DFT results

When the gas-phase electron-impact dissociative ionization RuHCl + e⁻ → Cl⁺ + RuH + 2e⁻ is calculated with ωB97M-V//ωB97X-D3(BJ) (remark: not checked against measurements; a ground state's spin is unsure), the thermodynamic threshold energy at 0 K is 16.44 eV.
When the gas-phase dissociative electron attachment e⁻ + TeMe(NCO) → Te(NCO) + CH3⁻ is calculated with ωB97M-V//ωB97X-D3(BJ) (remark: not checked against measurements), the thermodynamic threshold energy at 0 K is 2.16 eV.
We ran ωB97M-V//ωB97X-D3(BJ) on the gas-phase ion-pair formation e⁻ + MeC≡CMe → CH3CCCH2⁺ + H⁻ + e⁻ (parent molecule: 2-butyne) (remark: not checked against measurements) and found that its thermodynamic threshold energy at 0 K is 10.86 eV.
We ran ωB97M-V//ωB97X-D3(BJ) on the gas-phase dissociative electron attachment e⁻ + AlMe(AsH3) → Al(AsH3) + CH3⁻ (remark: not checked against measurements) and found that its thermodynamic threshold energy at 0 K is 2.98 eV.
When the gas-phase dissociative ionization e⁻ + AlMeI → AlMe + I⁺ + 2 e⁻ is calculated with B2GP-PLYP-D3(BJ)//ωB97X-D3(BJ) (remark: not checked against measurements), the thermodynamic threshold energy at 0 K is 12.49 eV.
When the electron-impact fragmentation of MoOBr gas into the cation MoO⁺ and the atomic anion Br⁻ is calculated with PBE0-D3(BJ)//ωB97X-D3(BJ) (remark: not checked against measurements; a ground state's spin is unsure), the thermodynamic threshold energy at 0 K is 8.43 eV.
When the gas-phase electron-impact dissociative ionization CH2FCF2 + e⁻ → H⁺ + C2HF3 + 2e⁻ (parent molecule: 1,1,2-trifluoroethyl radical) is calculated with CCSD(T)//ωB97X-D3(BJ) (remark: not checked against measurements), the thermodynamic threshold energy at 0 K is 15.41 eV.
We ran B2GP-PLYP-D3(BJ)//ωB97X-D3(BJ) on the gas-phase ion-pair formation e⁻ + AlF3(CO) → AlF2(CO)⁺ + F⁻ + e⁻ (remark: not checked against measurements) and found that its thermodynamic threshold energy at 0 K is 10.84 eV.
We ran r2SCAN-D4//ωB97X-D3(BJ) on the gas-phase dissociative electron attachment e⁻ + InMe(SiH3) → InMe⁻ + SiH3 (remark: not checked against measurements) and found that its thermodynamic threshold energy at 0 K is 0.83 eV.
We ran r2SCAN-D4//ωB97X-D3(BJ) on the gas-phase ion-pair formation e⁻ + ZnH(NHtBu) → ZnH⁻ + NHtBu⁺ (rearranged) + e⁻ (remark: not checked against measurements) and found that its thermodynamic threshold energy at 0 K is 7.47 eV.
When the gas-phase dissociative electron attachment e⁻ + SiEtCl2 → SiEtCl + Cl⁻ is calculated with CCSD(T)//ωB97X-D3(BJ) (remark: not checked against measurements), the thermodynamic threshold energy at 0 K is -0.20 eV.
When dissociative electron ionisation of an isolated FeF2(CO)2 molecule into FeF(CO)2⁺, atomic fluorine and 2 outgoing electrons is calculated with r2SCAN-D4//ωB97X-D3(BJ) (remark: not checked against measurements), the thermodynamic threshold energy at 0 K is 12.37 eV.